DFT results

formula	symmetry	case	theory	remark	result
PtSr2I	P2_1/m, No. 11	(010) surface, 8.9 Å thick film	MACE-MPA-0 (machine-learned potential)	-	specific surface energy 0.43 J m-2
Al6Ga2Co	P-62m, No. 189	(10-10) surface, 5.9 Å thick film	HSE06	-	DOS within ~0.2 eV of EF 0.316 states/eV per atom
ZrNi2Si2	I4/mmm	Ta substituting for Zr, 1 in 5	HSE06	-	DOS within ~0.4 eV of EF 0.388 states/eV per atom
CoLa2CaO6	R-3, No. 148	-	PBEsol+DMFT	-	maximum dynamically screened moment of a d shell in the paramagnetic state 1.005 Bohr magnetons; max. instantaneous d moment 1.542 Bohr magnetons
IrFeMn2	Fm-3m, No. 225	-	r²SCAN	-	DOS within ~0.4 eV of EF 0.661 states/eV per atom; spin polarization near the Fermi level 89.37 %; maximum site-projected spin moment 3.526 Bohr magnetons; alloy formation enthalpy from the Fm-3m parent compounds Fe3Ir and Mn3Ir 75.14 meV atom⁻¹
Ga8TeSe5S2	P3m1, No. 156	neutral V_Ga defect (site 5 of 8), vs. pure elements, 48 atoms/cell	MACE-MPA-0+D3(BJ) (machine-learned potential)	doubtful	E_form 2.09 eV
Ga2CuTi6	P-62m, No. 189	-	LDA	-	DOS within ~0.4 eV of EF 1.218 states/eV per atom
CrLaAs2	R-3m, No. 166	(11-20) surface, 6.0 Å thick film	PBEsol+DMFT	-	maximum dynamically screened moment of a d shell in the paramagnetic state 3.964 Bohr magnetons; max. instantaneous d moment 4.110 Bohr magnetons
CoFe3	P4/nmm, No. 129	neutral V_Co defect, 32-site supercell	r²SCAN	-	DOS within ~0.4 eV of EF 0.454 states/eV per atom; spin polarization near the Fermi level -42.74 %; total spin magnetic moment of the cell 78.2 Bohr magnetons; maximum site-projected spin moment 2.991 Bohr magnetons
Be2Hf	P6/mmm	(11-20) surface, 7.5 Å film	r²SCAN	-	specific surface energy 2.75 J m-2
PdPtLa2P2	P-6m2, No. 187	neutral Ar_i defect, vs. pure elements, 24 atoms/cell	r²SCAN	-	E_form 5.65 eV
V3B2	P4/mbm	Ir substituting for V (12-fold site), 1 in 18	r2SCAN+SOC	-	DOS within ~0.4 eV of EF 0.402 states/eV per atom
Al5RuSc	P4/mmm, No. 123	Au_Ru defect, 1 of 4 replaced	LDA	-	DOS within ~0.4 eV of EF 0.337 states/eV per atom
InAgIrMg	F-43m, No. 216	(110) surface, 6.8 Å thick film	r2SCAN+SOC	-	work function Φ 4.37 eV
Zn2HgCd2Te5	Cm, No. 8	Al_Cd defect (site 1 of 2), 1 of 6 replaced	HSE06	doubtful	calculated largest energy gap near the Fermi level 0.873 eV
HfPd2Cu	Pmmn	-	HSE06	-	calculated band gap 0.00 eV
Ru4Ir4Co	-	(100) film, about 8 Å thick (on the ordered crystal's own axes), with Pt for the outermost Ir	HSE06	-	calculated band gap 0.00 eV
CdK2GeO4	I-4, No. 82	(100) surface, 11.8 Å thick film	r²SCAN	-	E_vac − E_CBM 3.20 eV
Cd2MgTe3	P3m1, No. 156	neutral V_Cd defect (site 4 of 4), 36-site supercell	HSE06	-	calculated largest energy gap near the Fermi level 1.638 eV; calculated energy gap between occupied and unoccupied states 0.000 eV
SnK2Br4	C2/m, No. 12	(100) surface, 6.2 Å thick film	optB88-vdW	-	E_vac − E_CBM 2.25 eV
Zn2Cu2Sr3As4	P-3m1, No. 164	-	r²SCAN	-	unit-cell parameter a 4.236 angstrom; c-axis length 15.82 angstrom
Sr4Te3	R-3m, No. 166	-	LDA	-	calculated band gap 0.00 eV
Fe3Ge	Pm-3m, No. 221	Pd_Ge defect, 1 of 8 replaced	r²SCAN	doubtful: the k-mesh, or the interpolation on it, may be too coarse	unit-cell parameter a 3.658 angstrom; mean dopant-site bond length (CN = 12) 2.616 angstrom; volumetric strain based on volume per atom -0.742 %
Ti3HfAs2P2	P3m1, No. 156	(11-20) surface, 8.9 Å thick film	HSEsol	doubtful: it includes the strain energy of another functional's geometry	specific surface energy 1.91 J m-2